Computed values

According to rev-vdW-DF2 on r²SCAN+rVV10 geometries, one Ne atom on free-standing monolayer 1H-MoS2 with a vacancy of one Mo and all its six S neighbours (physisorbed configuration) has a net spin moment of 6 μB.

At the HSE06 hybrid DFT level, nitrogen substituting for oxygen near the interface of amorphous Al2O3 on amorphous InGaZn4O7 (in the amorphous Al2O3, 0.3 Å away from interface 1) (remark: one site in one model; includes a wider rearrangement of the stack; this method missed its lab check) shows a transition level above valence band of amorphous InGaZn4O7 (+4/+2) of 1.10 eV and a transition level above valence band of amorphous InGaZn4O7 (+2/+1) of 1.25 eV.